Relaxed structures from a DFT study of these cases:
- an O vacancy with added F near the interface of Al2O3 on In0.5Ga0.5As(110)
- an O vacancy near the interface of Al2O3 on In0.5Ga0.5As(110)

They can include metastable forms and reference structures, such as a clean host or a free molecule. Learned potentials proposed many of the starting structures, and made any amorphous part.

A periodic cell (Al60As54FGa30H4In24O89, charge +1), relaxed in r2SCAN:
262
Lattice="11.849 0 0 0 12.4576 0 0.4713 -0.3127 30.4117" pbc="T T T"
As 1.648 4.139 0.125
As 1.623 8.253 0.165
As 7.346 8.27 0.171
As 1.639 0.006 0.297
As 7.806 4.16 0.424
Ga 3.084 6.208 0.463
Ga 9.052 1.916 0.654
Ga 8.881 6.466 0.673
Ga 8.916 10.039 0.733
Ga 2.737 10.315 0.794
As 7.709 12.293 0.794
Ga 2.762 2.119 0.865
H 8.516 12.308 2.077
In 0.209 4.138 2.337
In 0.263 8.232 2.417
In 6.101 4.177 2.483
In 6.039 8.221 2.456
In 0.154 12.368 2.478
As 10.474 2.039 2.625
As 4.446 2.127 2.624
As 4.417 6.173 2.559
As 10.428 6.209 2.557
As 4.386 10.266 2.606
As 10.434 10.251 2.637
In 5.827 12.404 2.69
Ga 8.984 2.016 4.64
As 1.674 4.117 4.56
As 7.649 4.105 4.603
Ga 3.105 6.153 4.636
Ga 9.018 6.186 4.626
As 1.724 8.219 4.601
As 7.615 8.24 4.574
As 1.71 12.396 4.614
Ga 3.041 2.054 4.686
Ga 3.05 10.307 4.692
Ga 8.976 10.313 4.65
As 7.586 12.399 4.662
In 11.939 8.239 6.647
In 0.104 -0.064 6.688
As 4.419 2.021 6.745
As 10.348 2.003 6.707
In 6.042 4.084 6.689
In 11.938 4.088 6.651
As 4.438 6.15 6.705
As 10.346 6.164 6.71
In 6.034 8.228 6.676
As 4.439 10.31 6.734
As 10.347 10.322 6.701
In 6.019 -0.057 6.764
Ga 3.04 6.156 8.739
As 1.679 8.235 8.735
As 1.684 -0.074 8.788
As 7.619 -0.065 8.832
Ga 3.03 2.015 8.802
Ga 8.99 2.002 8.783
As 1.665 4.084 8.76
As 7.627 4.072 8.784
Ga 8.984 6.156 8.785
As 7.63 8.235 8.765
Ga 3.051 10.307 8.783
Ga 8.983 10.319 8.763
In 6.003 4.054 10.846
As 4.436 6.147 10.774
In 6.026 8.221 10.837
In 11.937 8.237 10.816
As 4.437 10.299 10.839
As 10.329 10.313 10.832
In 5.997 -0.059 10.898
In 11.954 -0.081 10.885
As 4.39 1.996 10.882
As 10.338 1.99 10.867
In 11.941 4.062 10.866
As 10.345 6.144 10.868
Ga 3.081 6.156 12.809
Ga 8.882 10.346 12.832
Ga 8.947 1.982 12.921
As 1.742 4.077 12.923
Ga 8.928 6.113 12.903
As 1.721 8.235 12.867
As 7.597 8.208 12.942
Ga 3.127 10.298 12.926
As 1.723 -0.116 12.974
As 7.526 -0.052 13.024
Ga 3.072 1.978 12.987
As 7.558 4.052 12.965
In 11.816 8.219 14.804
As 10.245 10.28 14.846
As 10.494 2.031 14.875
As 10.34 6.083 14.939
As 4.354 6.157 14.914
In 11.872 -0.153 14.974
In 12.06 4.098 15.034
In 5.999 8.182 15.027
As 4.493 10.308 15.025
As 4.438 1.967 15.122
In 5.947 4.075 15.056
In 6.179 -0.045 15.339
Ga 2.607 6.401 16.625
Ga 2.788 9.971 16.768
Ga 8.796 10.337 16.816
As 7.852 3.97 16.943
Ga 2.857 1.95 17.016
Ga 9.027 6.125 17.014
As 1.681 12.234 17.021
Ga 9.451 2.015 17.067
As 1.096 8.231 17.073
As 7.553 8.116 17.191
As 1.571 4.219 17.291
As 7.829 0.074 17.445
O 10.833 3.079 18.202
O 3.599 6.705 18.229
H 3.538 9.507 18.186
H 7.154 3.904 18.281
F 10.346 9.825 18.26
O 9.981 5.686 18.836
O 3.445 1.485 18.93
Al 11.406 4.653 19.003
O 10.46 0.699 19.098
O 5.001 4.137 19.12
Al 2.141 0.194 19.333
Al 3.835 5.401 19.367
Al 3.87 8.04 19.369
Al 11.287 2.128 19.607
O 5.281 9.129 19.605
O 8.125 9.975 19.64
Al 7.096 8.53 19.651
Al 9.807 9.209 19.778
Al 4.03 2.772 19.992
O 8.814 7.772 19.962
O 0.761 11.386 20.053
O 6.277 11.619 20.115
O 1.109 1.511 20.207
O 2.809 4.186 20.207
O 3.226 11.28 20.205
Al 11.02 12.071 20.242
Al 9.007 6.111 20.26
O 2.284 8.43 20.292
Al 6.258 4.094 20.377
O 0.686 5.738 20.371
O 4.529 6.669 20.425
Al 4.882 10.649 20.411
O 5.953 2.373 20.453
O 7.362 5.459 20.504
O 10.95 3.604 20.646
Al 1.884 10.157 20.597
O 11.335 8.608 20.682
Al 6.333 0.747 20.791
Al 7.996 11.211 20.807
Al 0.823 7.439 20.879
O 10.067 10.743 20.91
O 8.071 0.533 21.133
O 6.725 8.003 21.418
Al 1.681 4.667 21.471
Al 5.883 6.42 21.565
O 10.77 0.825 21.685
O 3.539 2.205 21.673
Al 1.843 1.837 21.79
O 5.411 4.604 21.861
O 9.861 5.916 21.856
O 5.229 0.44 22.08
Al 11.235 9.871 22.077
Al 9.131 1.326 22.236
Al 10.276 4.19 22.205
O 1.234 9.924 22.228
O 4.967 10.214 22.165
O 7.737 10.482 22.43
O 1.114 3.251 22.491
O 8.876 3.064 22.586
Al 6.436 9.257 22.608
O 2.631 5.474 22.707
O 0.582 7.073 22.692
O 1.474 0.515 22.955
Al 4.831 2.008 22.992
Al 10.644 7.099 23.034
Al 11.562 0.336 23.189
O 5.179 6.655 23.162
O 10.422 8.825 23.235
Al 4.331 5.071 23.325
Al 4.768 11.644 23.286
O 11.109 11.169 23.405
O 8.985 0.394 23.736
O 11.153 4.407 23.72
Al 1.986 9.674 23.802
O 6.488 1.993 23.866
Al 1.97 6.634 23.93
O 2.903 8.197 23.88
O 4.314 3.455 24.038
Al 7.971 11.367 23.997
Al 7.676 3.295 24.078
O 4.131 0.773 24.177
O 6.126 8.758 24.241
O 3.194 10.952 24.186
O 6.279 11.724 24.209
O 11.198 1.58 24.348
Al 0.492 3.019 24.307
Al 4.531 7.661 24.449
Al 2.397 0.571 24.505
O 7.025 4.771 24.588
O 10.122 6.683 24.652
Al 10.72 9.968 24.676
O 2.094 2.262 24.923
O 3.6 6.03 24.911
O 0.703 9.622 24.981
O 8.866 10.238 24.997
Al 6.052 0.724 25.266
Al 9.515 1.263 25.253
O 8.864 2.913 25.345
Al 11.239 5.326 25.293
O 0.909 6.397 25.4
Al 3.721 2.824 25.578
O 12.1 3.832 25.876
O 7.755 0.482 25.966
Al 6.556 8.504 25.954
Al 3.325 11.065 26.047
O 2.049 -0.163 26.065
O 7.527 7.006 26.084
Al 6.881 5.292 26.234
Al 9.275 7.014 26.191
O 4.829 8.151 26.182
O 5.049 1.83 26.337
O 4.951 11.444 26.325
O 10.774 10.298 26.43
Al 3.786 5.614 26.646
O 2.991 3.993 26.743
O 10.209 5.635 26.793
Al 0.661 9.934 26.827
Al 8.982 10.082 26.836
O 10.124 1.412 26.886
O 2.53 9.726 26.87
O 5.387 5.361 26.998
O 7.142 9.814 26.973
Al 9.016 3.059 27.156
Al 1.188 6.817 27.156
Al 1.33 3.671 27.289
O 9.451 8.351 27.319
O 2.907 6.96 27.445
O 7.756 4.314 27.455
O 12.155 8.266 27.616
Al 3.74 8.57 27.566
Al 7.935 0.349 27.743
Al 5.762 10.741 27.728
O 0.96 1.974 27.842
Al 1.768 0.322 27.874
O 0.749 5.275 27.963
O 0.507 11.455 27.985
O 9.081 11.473 27.997
Al 4.982 1.227 28.087
O 3.427 0.533 28.225
O 6.297 -0.106 28.305
Al 11.102 1.85 28.267
O 8.056 2.005 28.263
O 10.422 3.499 28.331
Al 10.868 5.203 28.386
O 4.743 9.591 28.527
Al 10.671 8.243 28.656
Al 6.962 3.342 28.835
Al 10.729 11.479 28.808
O 5.439 2.595 29.02
O 10.519 6.598 29.383
O 10.702 0.704 29.521
O 10.582 9.811 29.506
H 4.622 5.904 29.719

A periodic cell (Al60As54FGa30H4In24O89, net moment 1 μB), relaxed in r2SCAN:
262
Lattice="11.849 0 0 0 12.4576 0 0.4713 -0.3127 30.4117" pbc="T T T"
As 1.666 4.115 0.14
As 1.645 8.222 0.177
As 7.363 8.261 0.168
As 1.661 12.427 0.31
As 7.827 4.157 0.42
Ga 3.103 6.177 0.479
Ga 9.081 1.907 0.613
Ga 8.907 6.459 0.654
Ga 8.935 10.038 0.706
Ga 2.768 10.283 0.79
As 7.736 12.287 0.795
Ga 2.775 2.087 0.86
H 8.542 12.308 2.077
In 0.227 4.114 2.341
In 0.28 8.211 2.417
In 6.127 4.155 2.478
In 6.065 8.197 2.453
In 0.175 12.343 2.477
As 10.489 2.015 2.61
As 4.468 2.106 2.619
As 4.441 6.149 2.572
As 10.446 6.189 2.552
As 4.414 10.241 2.609
As 10.448 10.23 2.621
In 5.848 12.383 2.684
Ga 9.006 1.987 4.63
As 1.69 4.091 4.567
As 7.67 4.077 4.603
Ga 3.124 6.126 4.642
Ga 9.04 6.159 4.621
As 1.743 8.193 4.602
As 7.634 8.211 4.577
Ga 8.994 10.285 4.631
As 1.73 12.372 4.614
Ga 3.063 2.029 4.679
Ga 3.071 10.281 4.69
As 7.603 12.372 4.662
In 0.109 8.207 6.645
As 4.435 1.993 6.744
As 10.361 1.971 6.708
In 0.106 4.055 6.656
In 6.061 4.053 6.687
As 4.454 6.118 6.713
As 10.363 6.133 6.712
In 6.049 8.196 6.676
As 4.455 10.28 6.736
As 10.364 10.291 6.679
In 0.121 12.365 6.681
In 6.034 12.373 6.765
Ga 3.055 6.12 8.747
As 1.696 8.2 8.735
Ga 8.994 10.283 8.729
Ga 3.047 1.982 8.804
Ga 9.003 1.964 8.79
As 1.676 4.049 8.769
As 7.64 4.035 8.786
Ga 8.996 6.119 8.786
As 7.64 8.199 8.767
Ga 3.068 10.273 8.788
As 1.701 12.352 8.779
As 7.628 12.355 8.839
In 6.018 4.014 10.849
As 4.451 6.106 10.78
In 6.036 8.183 10.845
In 11.938 8.187 10.805
As 10.346 10.276 10.777
In 6.012 -0.098 10.918
In 11.961 -0.11 10.865
As 4.404 1.958 10.887
As 10.336 1.954 10.886
In 11.948 4.022 10.875
As 10.342 6.1 10.877
As 4.444 10.26 10.85
Ga 3.104 6.101 12.824
Ga 8.91 10.3 12.774
As 1.756 4.031 12.924
Ga 8.922 6.084 12.92
As 1.718 8.162 12.852
Ga 3.098 10.233 12.921
As 1.732 12.303 12.943
As 7.542 -0.096 13.049
Ga 3.09 1.933 12.999
Ga 8.942 1.959 12.955
As 7.551 4.023 12.981
As 7.59 8.178 12.958
In 11.827 8.142 14.796
As 10.296 10.222 14.75
As 10.502 2.015 14.901
In 11.869 12.285 14.928
In 12.065 4.084 15.024
As 10.314 6.039 14.963
As 4.336 6.097 14.951
As 4.417 10.197 15.038
As 4.437 1.914 15.147
In 5.955 4.021 15.087
In 6.004 8.116 15.075
In 6.099 12.267 15.32
Ga 8.428 10.217 16.306
Ga 2.565 6.364 16.665
Ga 2.708 9.964 16.791
Ga 2.817 1.993 17.022
As 7.878 3.895 16.966
As 1.663 12.265 16.972
Ga 9.029 6.051 17.082
As 1.048 8.2 17.09
As 8.078 0.08 17.175
Ga 9.618 2.074 17.179
As 7.549 8.03 17.242
As 1.491 4.191 17.325
O 3.578 6.72 18.241
H 3.466 9.531 18.231
H 7.198 3.815 18.314
O 10.824 2.849 18.461
F 10.543 9.96 18.496
O 3.426 1.518 18.896
O 9.974 5.604 18.89
O 10.441 0.433 19.114
O 5.007 4.169 19.105
Al 11.35 4.489 19.154
Al 2.187 0.17 19.32
Al 3.841 5.426 19.391
Al 3.896 8.065 19.377
Al 11.15 11.392 19.376
Al 7.885 11.827 19.465
O 5.302 9.203 19.585
Al 7.107 8.636 19.693
O 8.137 10.121 19.688
O 0.967 11.188 19.715
O 6.086 11.89 19.752
O 8.782 7.823 19.942
Al 11.159 1.829 19.961
Al 4.027 2.789 19.982
Al 9.758 9.257 20.006
O 2.828 4.194 20.221
O 1.116 1.375 20.258
Al 8.999 6.155 20.278
O 2.305 8.396 20.328
O 3.292 11.338 20.28
Al 6.249 4.129 20.385
O 0.703 5.698 20.415
O 4.553 6.702 20.415
Al 4.948 10.736 20.405
O 5.885 2.419 20.488
O 7.36 5.487 20.5
Al 2.005 10.134 20.607
O 10.943 3.606 20.74
O 8.023 0.65 20.837
Al 6.267 0.795 20.819
O 11.259 8.447 20.836
O 10.39 10.738 20.843
Al 0.829 7.395 20.92
O 6.724 8.024 21.404
Al 1.699 4.646 21.507
O 3.54 2.169 21.647
Al 5.893 6.454 21.567
O 10.673 1.192 21.675
Al 1.852 1.798 21.799
O 5.417 4.641 21.866
O 9.836 5.961 21.876
O 5.247 0.409 22.106
Al 8.981 1.365 22.12
Al 11.284 9.951 22.128
O 5.062 10.262 22.134
Al 10.202 4.214 22.234
O 1.272 9.989 22.21
O 8.741 3.132 22.547
O 1.159 3.229 22.513
O 7.858 10.364 22.507
Al 6.535 9.293 22.611
O 2.659 5.472 22.725
O 0.619 7.064 22.736
O 1.413 0.519 22.961
Al 4.793 1.999 22.988
Al 10.67 7.185 22.999
Al 11.455 0.442 23.066
O 5.179 6.68 23.157
Al 4.364 5.085 23.344
O 10.513 8.899 23.327
Al 4.804 11.626 23.324
O 11.105 11.269 23.415
O 8.915 0.467 23.647
O 11.134 4.388 23.713
O 6.461 2.023 23.838
Al 1.997 9.685 23.794
Al 1.994 6.63 23.943
O 2.904 8.202 23.896
Al 8.007 11.348 23.895
O 4.282 3.449 24.02
Al 7.632 3.345 24.055
O 4.079 0.772 24.15
O 6.104 8.774 24.24
O 3.237 10.915 24.18
O 6.314 11.76 24.245
Al 0.47 3.009 24.296
O 11.179 1.586 24.361
Al 4.549 7.689 24.447
Al 2.346 0.568 24.496
O 6.913 4.777 24.612
O 10.132 6.694 24.61
Al 10.751 10.087 24.716
O 3.638 6.037 24.928
O 2.067 2.251 24.956
O 0.74 9.724 24.999
O 8.928 10.385 25.055
Al 6.134 0.792 25.232
Al 9.494 1.305 25.193
O 8.845 2.969 25.308
Al 11.246 5.346 25.256
O 0.929 6.403 25.408
Al 3.709 2.799 25.556
O 12.103 3.855 25.856
Al 6.561 8.525 25.942
O 7.782 0.588 25.973
Al 3.329 11.03 26.025
O 2.076 -0.177 26.065
O 7.539 7.022 26.061
Al 9.291 7.036 26.146
O 4.842 8.158 26.197
O 5.06 1.82 26.309
Al 6.868 5.322 26.256
O 4.934 11.386 26.362
O 10.812 10.31 26.503
O 3.015 3.991 26.732
Al 3.813 5.615 26.66
O 10.115 1.456 26.846
O 10.227 5.664 26.766
Al 8.992 10.108 26.845
O 2.549 9.714 26.902
Al 0.699 9.944 26.85
O 7.159 9.812 26.986
Al 9.016 3.069 27.125
O 5.405 5.408 27.084
Al 1.342 3.677 27.243
Al 1.211 6.813 27.158
O 9.46 8.359 27.295
O 7.768 4.331 27.448
O 2.926 6.956 27.464
O 12.179 8.262 27.622
Al 3.769 8.565 27.586
Al 7.944 0.381 27.735
Al 5.772 10.729 27.747
Al 1.789 0.351 27.836
O 0.963 1.992 27.821
O 0.768 5.267 27.962
O 0.551 11.479 28.004
O 9.08 11.502 28.002
Al 4.997 1.237 28.065
Al 11.1 1.87 28.226
O 6.308 -0.097 28.293
O 3.423 0.603 28.255
O 8.08 2.028 28.28
O 10.422 3.518 28.315
Al 10.879 5.214 28.352
Al 10.677 8.248 28.625
O 4.769 9.572 28.576
Al 6.977 3.361 28.824
Al 10.747 11.485 28.763
O 5.459 2.607 28.997
O 10.527 6.601 29.367
O 10.712 0.72 29.488
O 10.587 9.817 29.484
H 4.652 5.876 29.75

A periodic cell (Al60As54FGa30H4In24O89, net moment 1 μB), relaxed in r2SCAN:
262
Lattice="11.849 0 0 0 12.4576 0 0.4713 -0.3127 30.4117" pbc="T T T"
As 1.647 4.142 0.123
As 1.614 8.26 0.161
As 7.338 8.284 0.161
As 1.634 0.014 0.295
As 7.796 4.184 0.427
Ga 3.078 6.216 0.464
Ga 9.053 1.938 0.642
Ga 8.868 6.478 0.665
Ga 8.902 10.053 0.727
Ga 2.732 10.32 0.791
As 7.706 12.304 0.775
Ga 2.764 2.124 0.864
H 8.53 12.349 2.048
In 0.203 4.142 2.337
In 0.255 8.237 2.417
In 6.034 8.23 2.449
In 6.089 4.189 2.481
As 10.42 6.215 2.547
In 0.145 12.375 2.476
As 10.469 2.046 2.624
As 4.447 2.127 2.62
As 4.407 6.185 2.559
As 4.376 10.272 2.603
As 10.425 10.256 2.629
In 5.832 12.401 2.674
Ga 8.985 2.022 4.639
As 1.672 4.122 4.558
As 7.641 4.108 4.599
Ga 3.097 6.159 4.636
Ga 9.013 6.188 4.621
As 1.715 8.224 4.602
As 7.61 8.245 4.569
Ga 8.972 10.317 4.646
As 1.702 12.398 4.61
Ga 3.037 2.054 4.68
Ga 3.042 10.31 4.693
As 7.585 12.403 4.653
In 11.948 -0.062 6.689
As 4.414 2.019 6.738
As 10.343 2.005 6.708
In 6.037 4.084 6.69
In 11.935 4.088 6.652
As 4.434 6.153 6.701
As 10.338 6.162 6.705
In 6.031 8.231 6.675
In 11.931 8.238 6.651
As 4.434 10.312 6.731
As 10.341 10.323 6.698
In 6.018 -0.056 6.759
Ga 3.039 6.155 8.739
As 1.675 8.233 8.736
As 1.68 -0.076 8.787
As 7.614 -0.065 8.829
Ga 3.03 2.012 8.799
Ga 8.991 2.001 8.788
As 1.664 4.083 8.759
As 7.618 4.066 8.787
Ga 8.975 6.149 8.783
As 7.623 8.232 8.765
Ga 3.048 10.305 8.785
Ga 8.975 10.318 8.761
As 4.432 6.142 10.774
In 6.02 8.218 10.842
In 11.923 8.228 10.814
As 4.43 10.295 10.843
As 10.325 10.311 10.824
In 5.996 -0.065 10.902
In 11.949 -0.081 10.886
As 4.387 1.989 10.879
As 10.333 1.986 10.871
In 6.002 4.048 10.858
In 11.939 4.056 10.868
As 10.334 6.134 10.863
Ga 3.07 6.147 12.808
Ga 8.882 10.342 12.83
Ga 8.95 1.979 12.938
As 1.737 4.067 12.924
Ga 8.922 6.105 12.906
As 1.703 8.222 12.863
As 7.596 8.206 12.943
Ga 3.107 10.283 12.927
As 1.714 -0.123 12.974
As 7.525 -0.057 13.028
Ga 3.069 1.969 12.986
As 7.551 4.045 12.98
In 11.806 8.206 14.808
As 10.239 10.269 14.846
As 10.479 2.021 14.906
As 10.335 6.066 14.941
As 4.356 6.157 14.902
In 12.057 4.084 15.04
In 5.995 8.182 15.03
As 4.473 10.298 15.022
In 11.861 12.299 14.976
As 4.442 1.96 15.114
In 5.949 4.075 15.086
In 6.169 -0.064 15.343
Ga 2.61 6.404 16.609
Ga 2.77 9.965 16.766
Ga 8.761 10.321 16.801
Ga 2.865 1.955 17.01
As 7.866 3.939 16.961
Ga 9.026 6.101 17.023
As 1.682 12.24 17.02
Ga 9.471 1.977 17.128
As 1.086 8.224 17.079
As 7.551 8.096 17.192
As 1.59 4.231 17.282
As 7.822 0.055 17.437
O 10.894 3.099 18.228
O 3.599 6.705 18.222
H 3.526 9.497 18.186
H 7.168 3.896 18.303
F 10.348 9.823 18.261
O 3.453 1.48 18.938
O 9.993 5.682 18.854
Al 11.432 4.669 19.015
O 10.471 0.722 19.099
O 4.998 4.136 19.12
Al 2.148 0.198 19.332
Al 3.828 5.399 19.36
Al 3.869 8.039 19.361
Al 11.308 2.143 19.632
Al 7.097 8.522 19.644
O 5.28 9.125 19.602
O 8.124 9.968 19.641
Al 9.808 9.206 19.772
Al 4.035 2.771 19.994
O 8.818 7.77 19.97
O 0.759 11.385 20.051
O 6.277 11.613 20.118
O 1.123 1.509 20.223
O 2.809 4.182 20.212
O 3.228 11.279 20.207
Al 11.019 12.072 20.231
Al 9.01 6.109 20.265
O 2.285 8.429 20.294
Al 6.263 4.093 20.368
O 0.694 5.74 20.377
O 4.523 6.666 20.422
Al 4.882 10.644 20.406
O 5.955 2.373 20.45
O 7.358 5.466 20.509
Al 1.884 10.157 20.591
O 10.963 3.605 20.68
O 11.338 8.609 20.684
Al 6.336 0.746 20.78
Al 7.996 11.209 20.801
Al 0.827 7.441 20.88
O 10.068 10.745 20.905
O 8.073 0.53 21.131
O 6.723 8.002 21.414
Al 1.683 4.662 21.476
Al 5.883 6.416 21.556
O 10.773 0.824 21.684
O 3.55 2.207 21.68
Al 1.858 1.834 21.801
O 5.411 4.599 21.857
O 9.857 5.92 21.869
O 5.24 0.442 22.081
Al 11.237 9.876 22.072
Al 9.133 1.327 22.231
Al 10.27 4.194 22.219
O 1.238 9.926 22.226
O 4.97 10.213 22.163
O 7.742 10.479 22.427
O 1.131 3.246 22.508
O 8.873 3.063 22.595
Al 6.44 9.256 22.603
O 2.634 5.472 22.71
O 0.587 7.076 22.696
O 1.481 0.512 22.963
Al 4.842 2.008 22.994
Al 10.649 7.103 23.035
Al 11.567 0.338 23.186
O 5.183 6.65 23.158
O 10.427 8.829 23.233
Al 4.336 5.067 23.319
Al 4.775 11.644 23.28
O 11.113 11.171 23.403
O 8.987 0.396 23.734
O 11.157 4.405 23.728
Al 1.994 9.674 23.797
O 6.491 1.989 23.875
Al 1.975 6.634 23.93
O 2.909 8.195 23.879
O 4.32 3.455 24.042
Al 7.977 11.366 23.991
Al 7.676 3.292 24.082
O 4.137 0.77 24.177
O 6.133 8.754 24.237
O 3.205 10.947 24.185
O 6.285 11.719 24.207
Al 0.499 3.017 24.311
O 11.204 1.579 24.35
Al 4.538 7.657 24.445
Al 2.404 0.57 24.511
O 7.027 4.769 24.591
O 10.134 6.688 24.656
Al 10.727 9.969 24.672
O 2.101 2.259 24.932
O 3.608 6.029 24.911
O 0.711 9.622 24.976
O 8.873 10.239 24.993
Al 6.052 0.714 25.271
Al 9.517 1.262 25.251
O 8.867 2.913 25.347
Al 11.248 5.325 25.297
O 0.918 6.396 25.402
Al 3.728 2.823 25.58
O 12.111 3.832 25.881
Al 6.564 8.502 25.949
O 7.758 0.481 25.969
Al 3.336 11.061 26.044
O 2.062 -0.167 26.069
O 7.535 7.005 26.082
Al 6.887 5.291 26.236
Al 9.284 7.012 26.192
O 4.838 8.148 26.178
O 5.053 1.828 26.339
O 4.962 11.451 26.323
O 10.782 10.295 26.426
Al 3.794 5.613 26.645
O 2.999 3.994 26.746
O 10.214 5.632 26.794
Al 0.671 9.929 26.821
Al 8.989 10.081 26.831
O 10.127 1.412 26.884
O 2.542 9.719 26.861
O 5.394 5.364 27.003
O 7.149 9.812 26.967
Al 9.023 3.058 27.157
Al 1.196 6.815 27.158
Al 1.339 3.668 27.296
O 9.458 8.351 27.317
O 2.915 6.958 27.445
O 7.764 4.315 27.455
O 12.161 8.264 27.611
Al 3.75 8.567 27.562
Al 7.946 0.35 27.746
Al 5.773 10.742 27.724
O 0.971 1.968 27.839
Al 1.779 0.313 27.885
O 0.754 5.276 27.965
O 0.525 11.436 27.978
O 9.089 11.469 27.99
Al 4.991 1.226 28.089
O 3.44 0.526 28.229
O 6.307 -0.107 28.305
Al 11.112 1.843 28.264
O 8.062 2.007 28.266
O 10.432 3.495 28.33
Al 10.873 5.201 28.389
O 4.752 9.593 28.518
Al 10.678 8.244 28.655
Al 6.968 3.347 28.839
Al 10.743 11.469 28.797
O 5.446 2.597 29.017
O 10.522 6.6 29.379
O 10.729 0.683 29.503
O 10.587 9.808 29.502
H 4.614 5.914 29.718
